First-principles data

formula & symmetry & system & theory & result \\
\hline
tetragonal Be2CdHgS4 & I-4, no. 82 & - & DD-r²SCANH & calculated E_gap 3.3 eV \\
rhombohedral LaNiAl4Ge2 & R-3m, no. 166 & -2% biaxial strain in the (0001) plane & MACE-MPA-0 (machine-learned potential) & lowest q = 0 optical phonon frequency ν_opt (minus sign if imaginary) 75.95 cm-1 \\